hexagonal NTa in No. 187, V_N–F complex, F next to 6 Ta and 8 N by DFT-r2SCAN (remark: not checked against measurements) => interstitial F–vacancy binding energy without zero-point correction (positive = attractive) 3.29 eV, interstitial F–vacancy binding energy including zero-point energy (positive = attractive) 3.35 eV
the gas-phase dissociative electron attachment e⁻ + Mo(C2H4)(CO)3 → Mo(CO)3⁻ + C2H4 by PBE0-D3(BJ)//ωB97X-D3(BJ) (remark: not checked against measurements) => thermochemical threshold at 0 K 0.06 eV
PH3 adsorbed on Si-terminated NiSi2(111) by detailed balance with unit sticking on r2SCAN+rVV10//rev-vdW-DF2 (remark: the same calculation in rev-vdW-DF2 missed its lab check on binding energies) => log10 k_des (s⁻¹) at 200 °C 10.4, log10 k_des (s⁻¹) at 300 °C 11.2, log10 k_des (s⁻¹) at 400 °C 11.7
amorphous Al2O3 with 7.2×10¹⁴ OH/cm², reaction O-[C3H9Si]* + Ru(EtCp)2 → O-Ru(EtCp)* + [C3H9Si]EtCp (Ru(EtCp)2 = bis(ethylcyclopentadienyl)ruthenium) at a full inhibitor layer of (dimethylamino)trimethylsilane (bound by SiMe3(NMe2) + H* → SiC3H9* + C2H7N; 2.7 per nm²), 1.11 nm² cell by ωB97M-V//r2SCAN+rVV10 (remark: not checked against measurements; a higher saddle may lie on the way; from a constrained structure, not a true saddle; one patch of a glass that a learned potential made; the slab has a lower form) => ETS relative to the separated reactants 3.38 eV, reaction barrier from the adsorbed state 4.25 eV
the reaction Al(N(CH3)2)2* + CuCl* → Al(N(CH3)2)2Cl* + Cu* on Al-terminated θ-CuAl2(001) by RPBE//rev-vdW-DF2 (remark: this method puts whole depositions too far uphill; the surface itself rearranges) => ΔE_rxn (species adsorbed separately) -0.25 eV
tetragonal (P42/nmc) Hf0.25Zr0.75O2 with uncompensated vacancies on 1.56% of the O sites, stress-free, one quasi-random Zr24Hf8O63 cell by r2SCAN+rVV10 => crystal volume per cation-sublattice site 33.36 Å3
transformation of H3PO4 + SiF2(OH)(OSiH3) into SiF2(OH)(OP(O)(OH)2) + SiH3(OH) with H2O as the solvent, undissociated molecules at 1 mol/L in pure water, no explicit solvent by r2SCAN-D4/SMD//B3LYP-D4 (remark: checked against only a few measurements) => free-energy change ΔG from reactants to products at 25 °C 22.3 kJ mol⁻¹
gaseous Rh(acac)(C2H4)2, acac: acetylacetonato by ωB97M-V//PBE0-D3(BJ) => spin multiplicity of the ground state 1
wz-Al0.67Sc0.33N with a cation-site Ga concentration of 16.7%, (0001) film at -2% biaxial strain, one quasi-random Al24Sc16Ga8N48 cell by DFT (LDA) (remark: the same calculation in r2SCAN+rVV10 missed its lab check) => kt² 10.3 %
clean (0001) surface of ruthenium, (cyclopentadienyl)tris(dimethylamido)hafnium adsorbed on a full inhibitor layer of pyridine (bound by pyridine → pyridine*; 2.5 per nm²), less one molecule per cell,, 1.57 nm² cell, gas at 10 Pa by transition-state theory on optB88-vdW//r2SCAN+rVV10 (remark: not checked against measurements; with estimated vibrations) => log10 of the fractional coverage of physisorbed or chemisorbed intact molecules in equilibrium with the gas at 250 °C, not counting reactions -2.6
product complex (PC) for the ligand exchange SiF4(g) + AlH(CH3)2(g) → SiHF3(g) + Al(CH3)2F(g), singlet by PW6B95-D3(BJ)//ωB97X-D3(BJ) (remark: not checked against measurements) => ΔH(298 K) relative to separated reactants -93.7 kJ mol⁻¹
Al(N(CH3)2)(acac) adsorbed on Al/Ni-terminated NiAl(110), acac: acetylacetonate by RPBE//rev-vdW-DF2 (remark: the same calculation in rev-vdW-DF2 missed its lab check) => formation energy referenced to solid Al and gas-phase CH4, H2O, NH3 and H2 6.04 eV